DFT results

- gas-phase dissociative ionization e⁻ + hmds → (CH3)2SiNSi(CH3)3 + CH3⁺ + 2 e⁻, parent molecule: bis(trimethylsilyl)aminyl radical: B2GP-PLYP-D3(BJ)//ωB97X-D3(BJ) (remark: not checked against measurements) 0 K thermochemical limit for the reaction 11.24 eV
- low-density non-crystalline InGaZnO₄ (mass density 5.53 g/cm³), O atom (bonded to 1 In and 2 Ga; 2.66 Å from the defect) at interstitial H (charge -1; as H on metal; nearest metals In at 1.7 Å, Ga at 2.9 Å, In at 2.9 Å, Ga at 3.4 Å and Ga at 3.5 Å): DFT (r2SCAN) (remark: such values missed their lab check; a learned potential made the glass; usually not the lowest form at this charge; includes a lasting rearrangement of the glass) electric quadrupole coupling constant C_Q of the O-17 nucleus 3.80 MHz, asymmetry parameter η of the electric field gradient tensor 0.40
- the gas-phase reaction SnI2 → SnI + I: a collision-limit estimate on ωB97M-V//PBE0-D3(BJ) (remark: not checked against measurements; spin-orbit coupling is treated only roughly) upper limit of log10 k∞ (k∞ in s⁻¹) at 200 °C -10.7, upper limit of log10 k∞ (k∞ in s⁻¹) at 300 °C -6.1, upper limit of log10 k∞ (k∞ in s⁻¹) at 400 °C -2.9
- amorphous HfOF₂, reaction Hf* + 4 F* + 4 Al(CH3)3(g) → Hf vacancy + Hf(CH3)4(g) + 4 AlF(CH3)2(g) at a top Hf atom (originally bonded to 6 F), surface unit cell of 1.39 nm²: HSE06-D3(BJ)//r²SCAN+rVV10 (remark: r2SCAN+rVV10 missed its lab check on which materials etch; one site of one small amorphous model) overall reaction energy per removed atom 3.73 eV
- gas-phase electron-impact dissociative ionization GeHI + e⁻ → I⁺ + GeH + 2e⁻: CCSD(T)//ωB97X-D3(BJ) (remark: not checked against measurements) 0 K thermochemical limit for the reaction 12.99 eV
- gas-phase reaction Si(nBu)F3 → SiF3 + nBu: PBE0-D3(BJ) Si-L bond length in the reactant (L = leaving ligand, bound through C) 1.832 Å, total Wiberg-Mayer bond order to the dissociating ligand 0.85, relaxed stretching force constant of the bond being broken 324 N/m, net Bader charge on the leaving group in the reactant -0.65 e, vertical electronic dissociation energy (unrelaxed fragments) 445 kJ/mol
- GaN, (V_Ga–F_N) defect complex, μ_tot(q = +1) = 2 μB, μ_tot(q = 0) = 1 μB: DD-r²SCAN (remark: the spin is unsure; such values missed their lab check) emission bandwidth at 0 K for electron capture by a center of charge +1 0.40 eV, full width at half maximum of the emission band at 0 K for hole capture at charge 0 0.34 eV
- CNH* dissociation to CN* + H* on the CoSi(100) surface exposing both Co and Si: harmonic transition-state theory on r²SCAN+rVV10//rev-vdW-DF2 (remark: the same calculation in rev-vdW-DF2 missed its lab check on barriers; the slab's lower magnetic state isn't used) log10 of the forward rate constant in s⁻¹ at 200 °C 0.8, log10 of the forward rate constant in s⁻¹ at 300 °C 2.7, log10 of the forward rate constant in s⁻¹ at 400 °C 4.0, log10 of the backward rate constant in site⁻¹ s⁻¹ at 300 °C and unit coverages 6.3
- nitrided SiO2 on Si(110), N atom (bonded to 3 Si at 1.72 to 1.75 Å; 0.0 Å from the defect's centre; 0.2 Å into the Si from the interface) at an N dangling bond (backed by two Si) (charge 0; spin moment 1 μB; 0.2 Å into the Si from the interface) in a stack: r²SCAN ΔSCF on HSE06 geometries (remark: atoms' shifts narrowly missed their lab check; one small model of the interface; the mean of any spin-split line; the defect has rebonded away from its first site) change in the same atom's N 1s binding energy on introducing the defect 0.03 eV
- monoclinic HfO2 (P21/c), C on O's site, charge -1, spin 1/2, on the O site with 4 Hf at a mean 2.20 Å, about C1 symmetry, nucleus: Hf with 6 O at 2.05 to 2.29 Å and 1 C at 2.18 Å, 2.18 Å from the atom with the most spin: r²SCAN on HSE06 geometries (remark: this charge is never the stable one; the isotropic part lacks core polarization) isotropic component of the ¹⁷⁷Hf hyperfine tensor 31.7 MHz, axial part (A∥ − A_iso)/2 of the ¹⁷⁷Hf hyperfine tensor 5.25 MHz
- first transition state in the aqueous cleavage of the Ti-N bond of Ti(OH)3-NHTi(OH)3 (a cluster model of the oxidised surface of a nitride of Ti) by oxalic acid, 3 further explicit waters, etchant at 1 mol/L, a path on which the metal first binds the new group; at this point: Ti-O forms and H transfer: B3LYP-D4/C-PCM d(Ti–N) for the bond to the leaving group 2.048 Å, modulus of the imaginary frequency ωi 62 cm-1, internuclear distance of the nascent Ti–O bond 3.072 Å, entering group–reaction centre–leaving group angle 65 deg
- TaBr₅(ads) → TaBr₄(ads) + Br(ads) on Si-terminated TaSi₂(101̄2): rev-vdW-DF2 (remark: this method missed its lab check) activation energy (Ea) relative to the adsorbed reactant state 0.18 eV, saddle-point energy with respect to the gaseous reactant -1.98 eV
- bare Cu(111), bis(ethylcyclopentadienyl)ruthenium adsorbed on a full inhibitor layer of benzenethiol (bound by PhSH → C6H5S* + ½ H2; 5.4 per nm²), 1.48 nm² cell, gas at 10 Pa: transition-state theory on rev-vdW-DF2//r²SCAN+rVV10 (remark: not checked against measurements; with estimated vibrations) common logarithm of the fraction of sites occupied by the intact molecule at equilibrium at 250 °C, disregarding reactions -9.7
- 4H-SiC (P63mc), N on C's site next to a vacancy of Si, in its lowest form at each charge: hybrid DFT (HSE06) (remark: not checked against measurements) hydrostatic strain-induced shift in formation energy for charge state q = -1 at ΔV/V = -1.5%, with EF at the valence band maximum -4 meV, hydrostatic strain-induced shift in formation energy for charge state q = -1 at ΔV/V = +1.5%, with EF at the valence band maximum -11 meV, E_form(ε_biax = -2%) − E_form(ε_biax = 0), (001) plane, q = -1, EF = EV -77 meV, E_form(ε_biax = +2%) − E_form(ε_biax = 0), (001) plane, q = -1, EF = EV -241 meV, change in defect formation energy at -1% strain under uniaxial stress along [100] for charge state -1, most favorable orientation, Fermi level at the VBM -110 meV, change in defect formation energy at +1% strain under uniaxial stress along [100] for charge state -1, most favorable orientation, Fermi level at the VBM -84 meV
- amorphous Nb2O5, one Ar atom: transition-state theory on r²SCAN on r²SCAN+rVV10 geometries (remark: not checked against measurements; a learned potential made the glass; uncertain by an order of magnitude or more; a real film may be far more permeable; in some cells the top is approximate, as no saddle converged) log10 of the permeation coefficient in mol/(m·s·Pa) (low-pressure limit, 25 °C, median of 5 cells) -58.3, log10 of the permeation coefficient in mol/(m·s·Pa) (low-pressure limit, 200 °C, median of 5 cells) -42.0, log10 of the permeation coefficient in mol/(m·s·Pa) (low-pressure limit, 400 °C, median of 5 cells) -33.8
- α-cristobalite SiO2(101) with 4.9 single silanols per nm², band of the rock of CH3 bonded to N (mixed with the antisymmetric deformation of CH3 bonded to N; N-C stretch of CH3 bonded to N; the highest in wavenumber of 3 such; one mode per cell) at the reacting site after the step O-Hf(C5H5)(NMe2)2* → O-HfH(C5H5)(NMe2)* + MeN=CH2 (earlier: HfCp(NMe2)3 binds at O-H and loses NMe2 as HNMe2), 1.6 nm² cell: r²SCAN+rVV10 (remark: not checked against measurements; the product may have lower forms) infrared intensity per cell for polarization perpendicular to the surface 7.1 km/mol
- Cl on S's site near the interface of amorphous HfO2 on monolayer MoS2, 1L-MoS₂ side of interface 1, defect-interface separation 1.3 Å: HISS (remark: one site in one model; a metastable level in HSE06; includes a wider rearrangement of the stack; the same calculation in HSE06 missed its lab check) ε(0/-1) − E_VBM (monolayer MoS₂) 2.12 eV
- Ru (0001), bare, reaction HfI4 → HfI4* (between the inhibitors) at a full inhibitor layer of bis(dimethylamino)dimethylsilane (bound by SiMe2(NMe2)2 → SiC6H17N2* + ½ H2; 1.9 per nm²), 1.57 nm² surface unit cell: r²SCAN+rVV10 (remark: not checked against measurements; the inhibitors move aside, over an unknown barrier; the top may be a constrained point on the way into the layer) apparent activation energy relative to the separated reactants -0.10 eV, activation barrier relative to the adsorbed state 0.40 eV
- electron-impact cracking of MnF₂ gas to MnF⁺ + F + 2e⁻: ωB97M-V//ωB97X-D3(BJ) (remark: not checked against measurements) 0 K thermochemical limit for the reaction 13.51 eV
- conversion of Al(N(CH₃)₂)3* and RhCl(PF₃)₂* into Al(N(CH₃)₂)3Cl* and Rh(PF₃)₂* on aluminum/rhodium-terminated RhAl(110): harmonic transition-state theory on r²SCAN+rVV10//rev-vdW-DF2 (remark: the same calculation in rev-vdW-DF2 missed its lab check on barriers; the saddle is only one stage's, and another may be higher; a much lower path may exist; DFT didn't follow the whole path) log10 of the forward rate coefficient in s⁻¹ per surface site at 200 °C, for unit coverages of the reactants -12.1, log10 of the forward rate coefficient in s⁻¹ per surface site at 300 °C, for unit coverages of the reactants -8.0, log10 of the forward rate coefficient in s⁻¹ per surface site at 400 °C, for unit coverages of the reactants -5.1, log10 of the backward rate constant in site⁻¹ s⁻¹ at 300 °C and unit coverages -12.6
- AlH₂(N(CH₃)₃) adsorbate on Co(0001): rev-vdW-DF2 shortest Al–Co bond length between adsorbate and surface 2.30 Å, shortest H–Co bond length between adsorbate and surface 1.61 Å, r(Al–N) within the adsorbate 2.00 Å, r(C–N) within the adsorbate 1.49 Å, r(Al–H) within the adsorbate 1.82 Å
- a-In-Zn-O (In:Zn = 1:2) containing an H_i defect: HISS (remark: a learned potential made the glass; not checked against measurements; some of its traps are shallow in r2SCAN, and may ionise in a larger cell) inter-sample standard deviation of the +1/-1 thermodynamic charge transition level, between the lowest-energy sites of each charge state 0.13 eV
- bare (111)-oriented silver surface, ordered monolayer of the phosphonic acid C4H11O3P (R-PO(OH)2 → RPO3H* + ½ H2, R = butyl), 1-molecule cell, 4.63 molecules/nm²: rev-vdW-DF2 (remark: this kind of calculation missed its lab check; such changes were mostly too negative) overlayer-induced change in work function ΔW -0.81 eV
- amorphous In-Zn oxide (In:Zn = 1:1), O atom (bonded to 1 In and 2 Zn; 3.92 Å from the defect) at interstitial H (charge +1; as a hydroxyl; nearest metals In at 2.5 Å, In at 2.7 Å, In at 2.7 Å, Zn at 2.8 Å and Zn at 2.9 Å): DFT (r2SCAN) (remark: not checked against measurements; a learned potential made the glass; includes a lasting rearrangement of the glass; without the cell's charged background, about 0.2 eV higher per unit of positive charge; with the core hole its sign may differ) initial-state O 1s binding energy relative to the average for oxygen in the defect-free film -0.39 eV, initial-state chemical shift of the O 1s XPS binding energy from the same atom's defect-free value -0.04 eV
- Re on W's site beside a vacancy of Se in free-standing monolayer 2H-WSe2: rev-vdW-DF2 (remark: a lower bound, as the guest's own compounds aren't counted; not checked against measurements) neutral defect formation energy under W-rich conditions, with μ_Re referenced to hcp Re 2.82 eV, neutral defect formation energy under Se-rich conditions, with μ_Re referenced to hcp Re 2.08 eV
- the gas-phase dissociative electron attachment e⁻ + SiCl3(NH2) → SiCl2(NH2)⁻ + Cl: PBE0-D3(BJ)//ωB97X-D3(BJ) (remark: not checked against measurements) 0 K thermochemical limit for the reaction 2.54 eV
- reaction 2 MoSi2(s) + MoH2Cp2(g) → 3 MoC(s) + 4 SiC(s) + 3 CH4(g): optB88-vdW//rev-vdW-DF2 (remark: this method missed its lab check, putting depositions too far uphill) reaction energy (electronic) -6.06 eV, reaction free energy ΔG(T = 200 °C, pi = 1 bar for each gas) -7.18 eV, reaction free energy ΔG(T = 300 °C, pi = 1 bar for each gas) -7.37 eV, reaction free energy ΔG(T = 400 °C, pi = 1 bar for each gas) -7.57 eV
- a-AlN, reaction Al-N + NH3 → Al-NH2 + H-N of one molecule with one Al-N bond, one Al–N bond (2.06 Å, chosen for a low saddle-point energy), Al under attack 5-fold coordinated by N, leaving N 4-fold by Al at 99°, 116° and 137° to the bond: r²SCAN on r²SCAN+rVV10 geometries (remark: barely checked against measurements; a learned potential made the glass; other bonds change too; probably about 0.2 eV too low, to judge by coupled cluster on molecules; the search is unsure in glasses with a metal) energy of the activated complex relative to the free gas and the bare glass 0.91 eV
- amorphous Al₂O₃ surface bearing 7.2 OH groups per nm², reaction [C2H3O2]* + MoOCl4 → Cl* + [C2H3O2]MoOCl3* at a full inhibitor layer of acetic acid (bound by AcOH + OH* → C2H3O2* + H2O; 5.4 per nm²), supercell area 1.11 nm², p_gas = 10 Pa: transition-state theory on HSE06-D3(BJ)//r²SCAN+rVV10 (remark: not checked against measurements; an unconfirmed saddle; one patch of a glass that a learned potential made; other bonds change too; the reference layer relaxed to a lower form; the slab has a lower form; with estimated vibrations) Arrhenius Ea of the reaction from the adsorbed state at 400 °C 2.18 eV, log k (base 10, k in s⁻¹) for the surface reaction from the adsorbed state at 400 °C -3.1, log10(k_rev/s⁻¹) at 400 °C 7.9, log₁₀ of the forward reaction rate per surface site (s⁻¹) at 400 °C, back reaction ignored -9.4
- Au3Cd (Pm-3m): DFT (r2SCAN) (remark: not checked against measurements) ballistic conductance per unit area across the (001) plane 0.835 ×10¹⁵ S/m², ballistic conductance per unit area across the (110) plane 0.875 ×10¹⁵ S/m², ballistic conductance per unit area across the (111) plane 0.848 ×10¹⁵ S/m², ⟨G/A⟩ in the ballistic limit, averaged over all plane normals 0.851 ×10¹⁵ S/m²
- reaction Sc(CH3)Cp2* + H* → ScCp2* + CH4* on Al/Sc-terminated Al3Sc(111): harmonic transition-state theory on RPBE//rev-vdW-DF2 (remark: the barrier may be far too high, as the path may not begin at the reactant's lowest pose) log10 of the forward rate coefficient in s⁻¹ per surface site at 200 °C, for unit coverages of the reactants 4.8, log10 of the forward rate coefficient in s⁻¹ per surface site at 300 °C, for unit coverages of the reactants 6.5, log10 of the forward rate coefficient in s⁻¹ per surface site at 400 °C, for unit coverages of the reactants 7.6, log10 of the backward rate constant in site⁻¹ s⁻¹ at 300 °C and unit coverages -1.1
- Ti₅Si₃ (P6₃/mcm), 0.2 at% Ti above stoichiometry: PBEsol + transition-state theory with r²SCAN vibrations (remark: the same calculation in r2SCAN missed its lab check on diffusion in compounds; a lower path may exist) activation energy for net-transport (non-tracer) diffusion of whole formula units along the c axis at 300 °C 3.26 eV, lg(D∥c/(cm²/s)) for net, non-tracer transport of complete formula units, T = 100 °C -46.8, lg(D∥c/(cm²/s)) for net, non-tracer transport of complete formula units, T = 300 °C -31.6, lg(D∥c/(cm²/s)) for net, non-tracer transport of complete formula units, T = 400 °C -27.3